Experiment gives Mg(OH)2 (P-3m1) a formation enthalpy of -924.66 kJ/mol (298 K). DFT (PBE) predicts that Mg(OH)2 (space group Pmn21) has an E_f of -1.67 eV per atom. DFT (r2SCAN) gives UAuGe (space group P6₃/mmc, No. 194) an E_f of -0.49 eV per atom. DFT (PBE) predicts that PbZrF₆ (space group Ama2, No. 40) has an E_f of -3.22 eV per atom. DFT (r2SCAN) gives La3Cu4Sn4 (space group Immm) an E_f of -0.59 eV per atom. DFT (r2SCAN) gives TaW5B2H (space group Amm2) an E_f of -0.17 eV per atom. DFT (r2SCAN) predicts that K₃RhF₆ (space group Fm-3m, No. 225) has an E_f of -2.59 eV per atom. r2SCAN+U predicts that FePd₂O₆ (space group P2, No. 3) has an E_f of -0.74 eV per atom. DFT (r2SCAN) gives Ca₂YRuO₆ (space group P2₁, No. 4) an E_f of -2.73 eV per atom. DFT (r2SCAN) gives YBO3 (space group Pnma) an E_f of -3.33 eV per atom. hybrid DFT (HSE06) predicts that BaSe₂ (space group I4/mcm, No. 140) has an E_f of -1.55 eV per atom. r2SCAN+rVV10 gives Cs₂VSb₂ (space group Ibam, No. 72) an E_f of -0.46 eV per atom. DFT (PBE) predicts that Ce₂Pt₈Zn₉ (space group R-3m, No. 166) has an E_f of -0.56 eV per atom. DFT (PBE) gives HoLu(BO₃)₂ (space group P-1, No. 2) an E_f of -3.06 eV per atom. r2SCAN+U+rVV10 predicts that VF₂ (space group Pbcn, No. 60) has an E_f of -2.99 eV per atom. DFT (r2SCAN) gives Rh₂Sb₃P₃ (space group R-3, No. 148) an E_f of -0.43 eV per atom. DFT (PBE) gives L21 Rh₂MnPb an E_f of -0.07 eV per atom. DFT (PBE) gives CsCuS₂ (space group Cmcm, No. 63) an E_f of -0.59 eV per atom. r2SCAN+D4 gives Li₄BiSe₂I₃ (space group R-3m, No. 166) an E_f of -1.15 eV per atom. DFT (r2SCAN) predicts that Bi₂CuO₄ (space group C2/c, No. 15) has an E_f of -1.12 eV per atom. DFT (r2SCAN) predicts that CoO(OH) (space group R3m) has an E_f of -1.25 eV per atom. r2SCAN+rVV10 gives Ac₂ZrO₄I₂ (space group I4/mmm, No. 139) an E_f of -3.12 eV per atom. DFT (r2SCAN) predicts that KMo₂As₂ (space group I4/mmm, No. 139) has an E_f of -0.39 eV per atom. DFT (r2SCAN) gives Sr₂AlOsO₆ (space group Fm-3m, No. 225) an E_f of -2.64 eV per atom. r2SCAN+rVV10 gives AgBaTeF (space group P4/nmm) an E_f of -2.21 eV per atom. DFT (r2SCAN) gives Li₆Pt₃Sn (space group R3m, No. 160) an E_f of -0.58 eV per atom. r2SCAN+rVV10 predicts that LaPtBr (space group P4/nmm, No. 129) has an E_f of -1.63 eV per atom. DFT (r2SCAN) predicts that Zr2CuAl3 (space group R-3m) has an E_f of -0.57 eV per atom. DFT (PBE) predicts that Sr₂Pt (space group Pnnm, No. 58) has an E_f of -0.65 eV per atom. DFT (r2SCAN) gives CeZn5 (space group P6/mmm) an E_f of -0.32 eV per atom. DFT (PBE) predicts that AgAsS₂ (space group Pc, No. 7) has an E_f of -0.10 eV per atom. DFT (PBE) predicts that Zr₆SiSb₂ (space group P-62m, No. 189) has an E_f of -0.73 eV per atom. DFT (r2SCAN) predicts that Zr₃Pd₂CuGa₃ (space group P-62m, No. 189) has an E_f of -0.66 eV per atom.